AgAuIn2Sn2 in P-4m2, #115
functional: MACE-MPA-0 (machine-learned potential)
energy of mixing from AgInSn and AuInSn in the F-43m structure: 1.979 meV/atom

Ag3AuIn4Sn4 in P-43m, #215
functional: r2SCAN
energy of mixing from AgInSn and AuInSn in the F-43m structure: 2.095 meV/atom